Q: What does HSE03 give for cubic antiperovskite Cu3AgN?
A: The calculated VBM–CBM gap is 0.0 eV.

Task: estimate the DFT (PBEsol) result for Pt3Ni3Pb2 (space group P-4m2) (remark: doubtful).
Answer: electronic density of states near the Fermi level (within about 0.2 eV) 0.379 states/eV per atom